Simulation summary

Q: What does r2SCAN+rVV10 give for a surface Al atom (bonded to 6 Ni and 4 Al, and to Mg of the adsorbate; 0.1 Å below the adsorbate-free surface's top heavy atom) beside intact adsorbed MgCp2 on bare (110) face of NiAl (adsorbed at a surface density of 1.08 × 10¹⁴ per cm²) (remark: partly dissociated, with a bond stretched by over 18%)?
A: The minimum bond distance r$_{min}$(Al–Ni) is 2.44 Å, the maximum bond distance r$_{max}$(Al–Ni) is 2.51 Å, the minimum bond distance r$_{min}$(Al–Al) is 2.82 Å, the maximum Al–Al bond length is 2.92 Å and the interatomic distance of the Al-Mg bond (substrate to adsorbate) is 2.93 Å.